Crystal  System  Functional  Remark  Segregation energy from a substitutional site in bulk CoSi (negative if bound) [eV]
silicon substituting for cobalt at the B20 CoSi(001)–O-terminated α-quartz SiO2(0001) coincidence interface  substituting on the most compressed Co site, antisite coverage 1 atom/1.54 nm², coincidence of 8:7 surface cells, twist angle 0°, in-plane strain in SiO2 of 2.9% and 1.8%  r²SCAN  not checked against measurements; an idealized interface, with no sites tried inside the SiO2; the partner has distorted; r2SCAN probably overstates its magnetism; the host has moments that may be an artifact; the interface was relaxed in a higher electronic state  -0.23